C-for-O substitution in a monoclinic HfO2(010) stack with TiN(001) electrodes on both sides, within the monoclinic HfO2 layer, d = 9.3 Å from the electrode's outermost plane, interface 1, 3 Hf neighbours, 9.4×10¹³ cm^-2
functional: HSE06
remark: one site in one model
charge state at the electrode's Fermi level: -2 e
number of Bader electrons that the electrode gains from the defect: -0.97
length of the C atom's shortest bond, to Hf: 2.07 Å
Bader charge of the C atom: -1.97 e

hydroxylated wurtzite ZnO(0001) with a bridging OH density of 5.6 × 10¹⁴ cm⁻², Si atom (in C3H9Si; bonded to 3 C, and to O of the surface) of reacted SiMe3Cl (split into C3H9Si (on O) and Cl (on Zn)), θ = 0.92 nm⁻²
functional: PBEsol ΔSCF on r2SCAN+rVV10 geometries
remark: not checked against measurements; the slab has an unscreened polarization field; other products may be lower
core-level Si 2p3/2 binding-energy shift (relative to Si bonded to 3 C and Cl in gaseous SiMe3Cl): -3.38 eV

ionization of [Co(HO2)(H2O)5]²⁺ in water to H⁺ and the conjugate base [Co(O2)(H2O)5]⁺, ligand, in any protonation state: peroxide
functional: r2SCAN-D4/SMD//B3LYP-D4 with no outer waters and a literature proton hydration energy
remark: the same calculation in ωB97M-V/SMD missed its lab check; the method's mean absolute error on like measurements is 4.0 log units; a ligand is largely a radical, so the oxidation state is only formal
pKa at 25 °C: -3.1

shorted metal-ferroelectric-metal structure of Pca2_1 Hf0.5Zr0.5O2(001) with Ta-terminated TaN(111) as top and bottom electrodes, 6-cation-layer ordered-alloy film, NaCl-type TaN coherently strained to it, single domain, atomically abrupt interfaces, cubic fluorite as the polarization reference
functional: TASK on r2SCAN+rVV10 geometries
remark: the same calculation in HSE06 missed its lab check; the film is so thin that its interfaces distort its middle; an electrode reconstructed
electron barrier (interface that the polarization points away from): 1.32 eV
electron barrier (interface that the polarization points toward): 2.00 eV
hole barrier (interface that the polarization points away from): 4.08 eV
hole barrier (interface that the polarization points toward): 3.40 eV

monoclinic hafnium oxide, Rh_Hf center, spin state with total moment 1 μB for defect charge -2 and 0 μB for defect charge -3, metastable form of the defect at charge -3
functional: r²SCAN
remark: a lower electronic state was found; one vibration describes it poorly; the host also self-traps holes; from an extrapolated curve; such barriers missed their lab check, and real ones can be far lower
classical capture barrier from the configuration-coordinate curves (hole capture at charge -3): 1.73 eV

thermal atomic layer deposition of rhodium on Rh(111) from alternating pulses of RhCl3 and AlH3(N(CH3)3), doses: 10 Pa for 2 s then 100 Pa for 10 s, with 5 s purges
functional: a mean-field microkinetic model on r2SCAN+rVV10//rev-vdW-DF2 (worse than guessing on published processes)
remark: this model missed its lab check; some by-products' volatility is assumed; saturation is unsure, as dense layers rebuild the surface; the slab's lower magnetic state isn't used; no growth of Rh, with solid RhAl favoured; that may be false, as this functional puts deposition too far uphill; not yet steady
net Rh growth per cycle (100 °C): 0.021 atoms/nm²

gas-phase reaction Cr(CO)5(SMe2) → Cr(CO)4(SMe2) + CO
functional: a collision-limit estimate on r2SCAN-D4//PBE0-D3(BJ)
remark: not checked against measurements
log10 of an upper bound on the high-pressure rate constant in s⁻¹ (200 °C): -0.1
log10 of an upper bound on the high-pressure rate constant in s⁻¹ (300 °C): 3.1
log10 of an upper bound on the high-pressure rate constant in s⁻¹ (400 °C): 5.3

gaseous Rh(CO)3
functional: ωB97M-V//PBE0-D3(BJ)
ground-state spin multiplicity: 2

V_O + 2 H near the a-HfO2/a-InGaZn4O7 interface, d_int = 1.8 Å (in a-InGaZn4O7, from interface #1)
functional: r²SCAN
remark: one site in one model; one charge is only metastable; the glass itself may hold the carrier; the same calculation in HSE06 missed its lab check
transition level above valence band of amorphous InGaZn4O7 (+1/0): 1.77 eV

gas-phase dissociative ionization e⁻ + AuMe2(PMe3) → AuMe(PMe3) + CH3⁺ + 2 e⁻
functional: B2GP-PLYP-D3(BJ)//ωB97X-D3(BJ)
remark: not checked against measurements
thermochemical threshold energy at 0 K: 9.93 eV

interstitial O atom in the vicinity of the a-SiO2/a-InGaZnO4 interface, on the a-SiO2 side, 1.6 Å from interface 2, bonds: 2 O at charge +2, 2 Si at charge -2
functional: TASK
remark: one site in one model; the defect moves or rebonds away from this site; not converged with the cell's size; its depth differs with its charge; the same calculation in HSE06 missed its lab check
effective correlation energy U (charge 0): 2.37 eV

hydroxylated ZrO2(-111) in the monoclinic phase, with 4.5 bridging OH/nm², reaction [C4H9S]* + Hf(NMe2)4 → NMe2* + [C4H9S]Hf(NMe2)3 (Hf(NMe2)4 = tetrakis(dimethylamido)hafnium) at a full inhibitor layer of butanethiol (bound by BuSH + OH* → C4H9S* + H2O; 3.0 per nm²), 1.33 nm² slab cell, gas phase at 10 Pa
functional: transition-state theory on r2SCAN+rVV10
remark: not checked against measurements; in the adsorbed product the ligand only bridges to the surface; no saddle was found; the products lie above the transition state; with estimated vibrations
log10 of the net rate per site in s⁻¹, ignoring competing reactions (150 °C): -4.5
log10 of the net rate per site in s⁻¹, ignoring competing reactions (250 °C): -3.0
log10 of the net rate per site in s⁻¹, ignoring competing reactions (350 °C): -2.9

elementary step Al(C2H5)3I* + TiI3* → Al(C2H5)2I* + Ti(C2H5)I3* on the Al-terminated (110) surface of γ-TiAl
functional: rev-vdW-DF2
remark: this method puts whole depositions too far uphill
reaction energy (each species adsorbed separately): -0.53 eV

surface reaction CHCHCHC_ads → CCHCHC_ads + H_ads on single-crystal Ir(111)
functional: rev-vdW-DF2
remark: not checked against measurements
reaction energy (each species adsorbed separately): -0.28 eV

dissociation of adsorbed SiF2 into SiF* and F* on Si-terminated Mo3Si(110)
functional: rev-vdW-DF2
remark: not checked against measurements
reaction energy (each species adsorbed separately): 0.15 eV

gas-phase dissociation MoCpMe(CO)⁻ → MoMe(CO) + Cp⁻
functional: ωB97M-V//ωB97X-D3(BJ)
remark: not checked against measurements
dissociation energy at 0 K: 3.29 eV